Calculated properties

Q: What does r2SCAN+rVV10 give for a single H adatom on Cu(110)?
A: The adatom–Cu bond length (shortest) at the most stable site is 1.69 Å, the elevation above the unadsorbed surface's outermost atom at the energetically lowest site is 0.52 Å, the Bader partial charge at the energetically preferred site is -0.30 e and the absolute Hirshfeld spin moment of the adatom at its most stable site is 0.00 μ_B.